First-principles data

- dehydrated amorphous SiO2 surface exposing strained silicon atoms and bearing 1.4 free OH groups per square nanometer, surface O atom (bonded to H and Si, and to Al of the adsorbate; 0.4 Å below the adsorbate-free surface's top heavy atom) beside intact adsorbed AlMe2(OiPr), surface coverage 0.69 nm⁻²: PBEsol ΔSCF on r²SCAN+rVV10 geometries (remark: its lab check passed, but had no case like this; one small patch, and a learned potential made the glass; the surface is metastable, as it has a lower form; at best metastable, as a reacted form is lower) O 1s BE (vs. E_vac of the adsorbate-free surface, one-point calibration to experiment) 540.23 eV, O 1s relative binding energy (substrate line set to zero) 2.06 eV
- bare Mo(110), Cl atom (bonded to Ta, and to Mo of the surface; one of 2 alike) of intact adsorbed TaCl5, coverage 0.89 per nm²: r²SCAN+rVV10 (remark: at best metastable, as a reacted form is lower) interatomic distance between bonded Cl and Ta atoms 2.49 angstrom, bond length between adsorbate Cl and surface Mo 2.46 angstrom, height above the topmost non-hydrogen atom of the adsorbate-free surface 2.6 angstrom
- bimolecular gas-phase O-transfer step from Co(CO)2(NO) + N2O to CoO(CO)2(NO) + N2: ωB97X-D3(BJ) (remark: spin-contaminated) Hirshfeld partial charge on the Co atom of the first reactant 0.10 e
- the Rh adatom on fcc Rh(111), in a larger cell of 150 sites, ideal cut: RPBE (remark: the same calculation in r2SCAN missed its lab check) diffusion barrier E_m 0.19 eV
- amorphous Si3N4 with surface densities of 4.3 NH2 and 4.3 NH per nm², (benzene)(1,3-cyclohexadiene)ruthenium adsorbed on a full inhibitor layer of acetic acid (bound by AcOH + NH2* → C2H3O2* + NH3; 4.3 per nm²), less one molecule per cell,, lateral cell area: 1.16 nm²: r²SCAN+rVV10 (remark: not checked against measurements; one patch of a glass that a learned potential made; the slab has a lower form) molecular E_ads, negative for exothermic adsorption -0.87 eV
- gaseous SnCl2I, name: dichloroiodotin: PBE0-D3(BJ)//ωB97X-D3(BJ) (remark: not checked against measurements; probably a little low, as the bonds to iodine come out too short) vertical electron affinity 3.18 eV, anion VDE 4.20 eV
- dissociation of adsorbed SiCl2N(CH3)2 into SiClN(CH3)2* and Cl* on Si-terminated TaSi2(10-12): harmonic transition-state theory on optB88-vdW//rev-vdW-DF2 (remark: the same calculation in rev-vdW-DF2 missed its lab check on barriers; the barrier may be far too high, as the path may not begin at the reactant's lowest pose) log10 of the forward rate constant in s⁻¹ at 200 °C 5.5, log10 of the forward rate constant in s⁻¹ at 300 °C 6.9, log10 of the forward rate constant in s⁻¹ at 400 °C 7.8, common logarithm of the rate constant of the back reaction in s⁻¹ per site, at 300 °C and unit coverages 6.0
- antiparallel bilayer HfS2 sliding from AbC AcB to AbC BaC stacking, ε_biaxial = +2%, registry given bottom first, anions in caps: rev-vdW-DF2 (remark: not checked against measurements; sensitive to the choice of valence shells) interlayer cohesive energy 17.03 meV/Å^2, energy barrier to lateral sliding of the layers 12.27 meV per unit cell, sliding energy barrier per unit area 1.041 meV/Å^2, peak shear stress between the layers 245 MPa